DFT results

cubic yttrium oxide, Zr_Y–H_i center, charge 0, C1 symmetry, local vibrational mode: the highest of 3; r2SCAN; Δω_harm (H→D at the defect) -331.4 1/cm; harmonic frequency ratio r = ω(H)/ω(D) for deuterium substitution of the defect's hydrogen 1.396
Ti in fcc Ir (at the Σ3 (112)[1-10] STGB), substitutional solute on the Ir site, 5.52 atoms nm⁻²; PBEsol + Landauer transport (remark: the same calculation in r2SCAN missed its lab check on pure metals' clean boundaries; the solute hardly binds there; the solute's site lies off the boundary plane; may not be converged); RA_doped − RA_clean 0.355 fΩ m²; area-normalized resistance 0.917 fΩ m²; R̄ 64.8 %; Landauer conductance per unit cross-sectional area 0.7067 ×10¹⁵ S/m²
zircon-type hafnium silicate, B_Si–V_O center, q = +1, point group Cs; HSE06 at r²SCAN's lattice; average distance between the defect B atom and 3 neighboring O atoms 1.385 Å
(110)-oriented silicon with hydrogen surface termination outside the reaction site, band of the Si-H stretch of SiH2 bonded to Cl and Ge (the lower in wavenumber of 2 such; one mode per cell) at the reacting site after the step SiH2Cl2(g) → SiH2Cl* + Cl* (at two bonded surface atoms (bare Si and bare Ge)), slab model with a cell area of 1.3 nm²; rev-vdW-DF2 (remark: the product may have lower forms); bond length averaged over the stretching bonds 1.496 Å
α-Al2O3 with a hydroxylated (0001) facet carrying terminal OH at 5.1 nm⁻² and bridged OH at 5.1 nm⁻², surface O atom (bonded to Al, and to Si of the adsorbate; level with the adsorbate-free surface's top heavy atom) beside the adsorbed product of the step O-H* + SiH3(NiPr2) → O-SiH3* + HNiPr2, θ = 0.73 nm⁻²; PBEsol ΔSCF on r²SCAN+rVV10 geometries (remark: its lab check passed, but had no case like this; the product may have lower forms); BE(O 1s) relative to E_vac of the surface prior to adsorption (single-line experimental calibration) 536.59 eV; O 1s binding energy shift relative to the substrate peak 0.08 eV
entrance-channel complex of the gas-phase RhF6 + TiCl4 → RhClF5 + TiCl3F exchange reaction, quartet spin state; ωB97X-D3(BJ); r(Ti–F) for the bond made in the reaction 1.97 Å; Ti–F Mayer BO (bond made in the reaction) 0.44
the aqueous conversion of [In(C6H4O2)3]³⁻ (distorted octahedral, singlet, ligand bound by 6 phenolic O) to [In(C6H4O2)2(C6H5O2)(OH)]³⁻ (octahedral, singlet, ligand bound by 5 phenolic O, protonated at phenolic O), balanced by liquid water; ligand, in any protonation state: catecholate; PBE0-D3(BJ)/SMD//B3LYP-D4 with no outer waters (remark: not checked against measurements); ΔG° at 25 °C 28.5 kJ/mol
bare anatase TiO2(001), etch step CH3F(g) → CH3 (on 1 O) + F (on 1 Ti), with the surface's Ti-O parted (CH3F breaking its C-F bond), 1.28 nm² cell; r²SCAN+rVV10 (remark: not checked against measurements; a higher saddle may lie on the way; the saddle covers only a later part of the step; the surface is metastable, as it has a lower form); ΔE‡ relative to the adsorbed state 1.24 eV; ETS relative to the separated reactants 0.53 eV
unmodified β-Ga2O3(010) surface, reaction GaCl3* + DME(g) → GaCl3(DME)* (DME = 1,2-dimethoxyethane) at a top Ga atom (originally bonded to 3 O), in-plane supercell area: 1.37 nm2; rev-vdW-DF2//r²SCAN+rVV10 (remark: not checked against measurements; a state may be metastable; the surface is metastable, as it has a lower form); ΔE of ligand uptake -0.84 eV
bare InN(000-1)-2×2 surface with In adatoms, reaction N2H4(g) → N2H3* + H* (dissociative adsorption; N2H3 goes to the In adatom and H to the N rest atom) at an adatom and the nearest rest atom (bare In and bare N), 1.30 nm² simulation cell; r²SCAN+rVV10 (remark: this method missed its lab check on barriers); transition-state energy relative to the adsorbed state 0.28 eV; TS energy vs. separated reactants -1.24 eV; reverse barrier height Eb,rev 1.26 eV
O interstitial near the amorphous SiO2/monolayer MoS2 interface, 0.1 Å into the monolayer MoS2 from interface 1, bonded to 1 S at charge 0, bonded to 1 S at charge -2; HSE06+D3(BJ) (remark: one site in one model; shallow levels aren't counted); thermodynamically stable charge state over the entire 1L-MoS2 band gap 0.00 e
ZrSi2 (space group Cmcm), Ca on Zr's site; RPBE on r²SCAN geometries (remark: not checked against measurements); defect formation energy of dissolved Ca, chemical potentials fixed by bulk Ca and bulk Zr 1.81 eV
vitreous La2Si2O7, reaction La-O + HCl → La-Cl + H-O of one molecule with one La-O bond, one typical site: 2.51 Å bond, attacked La with 7 O neighbors, leaving O with 1 Si and 2 La neighbors, angles to the bond 97° and 136°; r²SCAN on r²SCAN+rVV10 geometries (remark: the same calculation in r2SCAN+rVV10 missed its lab check on reaction energies; a learned potential made the glass; other bonds change too; the search is unsure in glasses with a metal; the molecule falls apart with no barrier; the attacked bond doesn't fully break; includes a lasting rearrangement of the glass); ΔEr with respect to the isolated gas molecule and the empty glass host (exothermic if < 0) 0.50 eV
cyclo[CH2CH2CH2CH2CH2CH2CH2CH]* → cyclo[CH2CH2CH2CH2CH2CH2CHCH]* + H* on Pt(111); r²SCAN+rVV10//rev-vdW-DF2 (remark: not checked against measurements); reaction energy relative to isolated adsorbed species, without coadsorbate interactions -0.56 eV
ruthenium aluminide (RuAl) (space group Pm-3m, no. 221), Ti_Al + C_i defect complex, CsCl structure type, 108-site supercell model, r = 3.39 Å, 2 common host neighbors, C next to 2 Al and 4 Ru; r2SCAN; excess relaxation volume of the pair over the two separated defects combined 0.0 Å3; maximum host-atom displacement 0.44 Å; QTAIM atomic charge q(Ti) 1.47 e; d_min(Ti-Ru) 2.57 Å; offset Δr(Ti) from the lattice site 0.05 Å; QTAIM atomic charge q(C) -1.54 e
amine-functionalized monoclinic HfO2(001) (3.8 bridging NH2 per nm², 3.8 bridging OH per nm²), band of the Hf-Cl stretch of Cl bonded to Hf (the lower in wavenumber of 2 such; one mode per cell) at the reacting site after the step N-H* + HfCl4 → N-HfCl3* + HCl, slab model with a cell area of 1.1 nm²; PBEsol (remark: not checked against measurements; the product may have lower forms; less sure, as it couples to atoms that were held; rough, from few k-points); in-plane IR intensity per cell (x + y) 150 km/mol